* gas-phase dissociative ionization e⁻ + Al(tBu)Cl2 → AlCl2 + tBu⁺ + 2 e⁻: PBE0-D3(BJ)//ωB97X-D3(BJ) (remark: not checked against measurements) 0 K thermochemical threshold energy 9.55 eV
* the gas-phase dissociative electron attachment e⁻ + SnHF2 → SnF2 + H⁻: ωB97M-V//ωB97X-D3(BJ) (remark: not checked against measurements) 0 K thermochemical threshold energy 0.05 eV